DFT results

crystal  case  theory  remark  log10 of net reaction events per site per second at 150 °C, disregarding competing reactions  log10 of net reaction events per site per second at 250 °C, disregarding competing reactions  log10 of net reaction events per site per second at 350 °C, disregarding competing reactions  log10 of net reaction events per site per second at 450 °C, disregarding competing reactions
α-cristobalite SiO2(101) with 4.9 NH2 per nm²  reaction N-H* + Hf(NEtMe)4 → N-Hf(NEtMe)3* + HNEtMe (Hf(NEtMe)4 = tetrakis(ethylmethylamido)hafnium), 1.63 nm² cell, gas at 10 Pa  transition-state theory on HSE06-D3(BJ)//r2SCAN+rVV10  r2SCAN+rVV10 missed its lab check on sticking probabilities; the slab has a lower form; the surface is metastable, as it has a lower form  0.9  -0.3  -1.1  -1.7